When La2B4O8BrCl (space group P1) is calculated with DFT (r2SCAN), the average distance from Br to the nearest atom is 2.905 angstrom.
When the titanium bromide TiBr4 (space group P2/c) is calculated with PBE+D3(BJ), the average distance from Br to the nearest atom is 2.436 angstrom.
When the zirconium bromide ZrBr4 (space group P2/c) is calculated with PBE+D3(BJ), the average distance from Br to the nearest atom is 2.570 angstrom.